formula & space group & method & result \\
\hline
iron(III) metaphosphate & No. 2 & r2SCAN+U & distance to the next valence band of its spin 0.00 eV \\
Sr7CaMnTi7O24 & No. 160 & r2SCAN+U & distance to the next valence band of its spin 0.00 eV \\
Fr2LiGdAt6 & No. 225 & r2SCAN+rVV10 & distance to the next valence band of its spin 0.00 eV \\
C6H18Cl4CoN2 & P-1 & r2SCAN+rVV10 & distance to the next valence band of its spin 0.00 eV; distance to the valence top of the other spin 0.84 eV \\
Rb2MnI4 & No. 11 & r2SCAN+U+rVV10 & distance to the next valence band of its spin 0.00 eV \\
RbLiPuBr5 & No. 15 & r2SCAN+rVV10 & distance to the next valence band of its spin 0.00 eV; distance to the valence top of the other spin 1.74 eV \\
CsRbTcF6 & No. 163 & DFT-r2SCAN & distance to the next valence band of its spin 0.00 eV; distance to the valence top of the other spin 2.76 eV \\
KCeSe4 & No. 125 & r2SCAN+rVV10 & distance to the next valence band of its spin 0.00 eV \\
KPuSe4 & No. 125 & r2SCAN+rVV10 & distance to the next valence band of its spin 0.00 eV \\
RaFeIO6 & No. 149 & DFT-r2SCAN & distance to the next valence band of its spin 0.08 eV \\
Fe2RhCl8 & No. 8 & r2SCAN+U+rVV10 & distance to the next valence band of its spin 0.44 eV \\
CsPdAlF6 & Pnma & DFT-r2SCAN & distance to the next valence band of its spin 0.00 eV \\
FeAuBrCl3 & No. 1 & r2SCAN+U+rVV10 & distance to the next valence band of its spin 0.14 eV \\
Sr2Ag2IrO6 & No. 12 & DFT-r2SCAN & distance to the next valence band of its spin 0.28 eV \\
SrLaMnTiO6 & No. 1 & r2SCAN+U & distance to the next valence band of its spin 0.32 eV \\
KRu(SO4)2 & No. 12 & DFT-r2SCAN & distance to the next valence band of its spin 0.29 eV \\
CdFe2I8 & No. 12 & r2SCAN+U+rVV10 & distance to the next valence band of its spin 0.00 eV \\
Rb2GaTiCl6 & C2/m & r2SCAN+U+rVV10 & distance to the next valence band of its spin 0.16 eV \\
BiRuO4 & No. 14 & DFT-r2SCAN & distance to the next valence band of its spin 0.00 eV \\
Cs2VTe2Se & No. 12 & r2SCAN+rVV10 & distance to the next valence band of its spin 0.00 eV \\
Li4BiCuO6 & No. 5 & DFT-r2SCAN & distance to the next valence band of its spin 0.00 eV \\
AlTiV2O6 & No. 146 & r2SCAN+U & distance to the next valence band of its spin 0.09 eV \\
K2ZnNiF6 & No. 225 & r2SCAN+U & distance to the next valence band of its spin 0.42 eV \\
NaCuNpTe3 & Cmcm & r2SCAN+rVV10 & distance to the next valence band of its spin 0.09 eV \\